| Compound | Functional | Remark | Formation energy E_f with respect to gaseous CH4, H2O and H2 [eV] |
|---|---|---|---|
| CCHCCHO adsorbed on the Ru (10-15) facet | optB88-vdW//rev-vdW-DF2 | the same calculation in rev-vdW-DF2 missed its lab check | 3.71 |